First-principles data

Within DFT-r2SCAN, a Ga atom (bonded to 6 O; 3.72 Å from the defect) at an O vacancy (charge +2; the missing O was bonded to 2 In, 1 Ga and 1 Zn; nearest metals Ga at 2.2 Å, Zn at 2.4 Å, In at 2.4 Å, In at 3.0 Å and Zn at 3.4 Å) in amorphous InGaZnO4 (remark: not checked against measurements; a learned potential made the glass; without the cell's charged background, about 0.2 eV higher per unit of positive charge; with the core hole its sign may differ) is found to have an initial-state Ga 1s binding-energy shift (relative to its element's mean in the defect-free film) of -0.14 eV and an initial-state Ga 1s binding-energy shift (relative to the same atom without the defect) of -0.16 eV.